{"formula": "orthorhombic Nb2Ni4O9", "sg": "Pbcn", "xc": "r2SCAN+U", "B0 [GPa]": 180}
{"formula": "I2Te2V", "sg": "C2/m", "xc": "r2SCAN+D4", "B0 [GPa]": 17}
{"formula": "BGaNb4", "sg": "Cmcm", "xc": "DFT (r2SCAN)", "B0 [GPa]": 193}
{"formula": "AgIrS2", "sg": "P21/m", "xc": "r2SCAN+rVV10", "B0 [GPa]": 113}
{"formula": "InSc2Sn3", "sg": "I41/amd", "xc": "DFT (r2SCAN)", "B0 [GPa]": 70}
{"formula": "Se4SnZn2", "sg": "I-4", "xc": "DFT (r2SCAN)", "B0 [GPa]": 40}
{"formula": "beta-CdP2", "sg": "P43212", "xc": "DFT-PBEsol", "B0 [GPa]": 63}
{"formula": "Fe4CoSi", "sg": "P3m1", "xc": "DFT (r2SCAN)", "B0 [GPa]": 182}